First-principles data

Formula & Symmetry & System & Theory & Remark & Result \\
\hline
Nb2Si & I4/mcm & (101) surface, 3.9 Å thick & DFT (r2SCAN) & - & average distance from each atom to its closest neighbor 2.565 Å; vertical distance between the film's topmost and bottommost nuclei 2.267 Å; shortest interatomic distance d_min 2.516 Å \\
CsO3Br & R3m & (11-20) surface, 16.1 Å thick & MS1 & - & computed bandgap 5.00 eV \\
SnHf2S3Se3 & P3m1 & Pb_Sn center, substituted fraction x = 1/4 & HISS & - & computed HOMO-LUMO energy gap ΔEHL 0.182 eV \\
nickel(II) selenide & R-3m & sheet, 1L & optB86b-vdW & doubtful: it includes the strain energy of another functional's geometry & E_f -0.16 eV atom⁻¹ \\
Al2Ti2Hf & - & (100) film, thickness ≈ 7 Å, indices referred to the ordered cell, Mg substituted for the outermost Al & DFT (r2SCAN) & doubtful & magnetization M 0.35 Bohr magnetons per atom \\
tetragonal triuranium silicide & - & (101) surface, 4.8 Å thick & MS-B86bl & - & work function 3.48 eV \\
AlIn3As2Sb2 & P1 & neutral V_As center (next to 2 Al and 2 In), relative to the pure elements, supercell of 32 atoms & r2SCAN+SOC & doubtful: it includes the strain energy of another functional's geometry & energy of formation 3.14 eV \\
NiCoLaAs2 & - & (100) film, ca. 8 Å thick & hybrid DFT (HSE06) & - & computed bandgap 0.00 eV \\